compound  functional  remark  result
TiS in contact with AlGaN$_{2}$(10$\bar{1}$0)  r2SCAN with HSE06 band edges  this method failed its lab check  Schottky barrier Φ$_{n}$ 1.39 eV; Schottky barrier Φ$_{p}$ 2.79 eV
Pt(111) on a Si$_{2}$CN$_{4}$(100) substrate  r2SCAN+rVV10  this method failed a lab check: work of separation  work of separation per unit area 1.77 J/m^2
RuAl(110) on a CuAl$_{2}$(211) substrate  r2SCAN+rVV10  -  work of separation per unit area 4.03 J/m^2; shortest nearest-neighbor distance across the interface 2.41 Å; contact potential difference Φ(RuAl) − Φ(CuAl$_{2}$) 0.61 eV
Cmcm Fe3Al2Si4(010) on Cmcm ZrGe2(010)  r2SCAN+rVV10  -  work of separation per unit area 3.08 J/m^2; shortest nearest-neighbor distance across the interface 2.38 Å; contact potential difference Φ(Fe$_{3}$Al$_{2}$Si$_{4}$) − Φ(ZrGe$_{2}$) 0.27 eV
Mo$_{2}$C(010) on a ZnO(10$\bar{1}$0) substrate  r2SCAN+rVV10  this method failed a lab check: work of separation  work of separation per unit area 2.59 J/m^2
W$_{2}$B in contact with 6H-SiC(000$\bar{1}$)  DFT (r2SCAN)  -  γ$_{int}$ 2.85 J/m^2
AgInSe$_{2}$(110) with a rhombohedral CuAlO$_{2}$(01$\bar{1}$2) overlayer  r2SCAN+rVV10 with HSE06 band edges  -  valence-band edge of CuAlO$_{2}$ above that of AgInSe$_{2}$ -0.60 eV; conduction-band edge of CuAlO$_{2}$ above that of AgInSe$_{2}$ 2.01 eV
LaScO$_{3}$(001)–CuAu(101) interface  r2SCAN+rVV10  this method failed a lab check: a work of adhesion's change between two substrates  interface separation energy 1.16 J/m^2; adhesion work (no more than twice the surface energy of the metal) 1.16 J/m^2; contact angle 100 degrees
Mg$_{x}$Zn$_{1-x}$O (x = 0.375)/Cd$_{x}$Zn$_{1-x}$O (x = 0.1875) (substrate: ZnO(0001))  HSE06 with spin–orbit coupling  this method failed a lab check: barrier for holes  valence-band edge of Mg$_{0.375}$Zn$_{0.625}$O above that of Cd$_{0.1875}$Zn$_{0.8125}$O -0.432 eV
BaNb$_{7}$O$_{9}$(001)/AgGaS$_{2}$(101) Schottky contact  r2SCAN+rVV10 with HSE06 band edges  this method failed a lab check: a barrier's change between two metals on one substrate  Schottky barrier Φ$_{n}$ 1.10 eV; Schottky barrier Φ$_{p}$ 1.18 eV
largely disordered Zn$_{3}$Mo electrode on a-HfO$_{2}$, with 7 O/nm² at the interface  DFT (r2SCAN)  a learned potential made the glass  Φ$_{m}$,vac (separated metal slab) 4.861 eV
a-Ta$_{0.6}$Si$_{0.4}$O$_{1.4}$N$_{0.6}$ on a 4H-SiC substrate  DFT (r2SCAN)  a learned potential made the glass  dielectric layer mass density 5.778 g/cc; insulator ε$_{∞}$ 4.010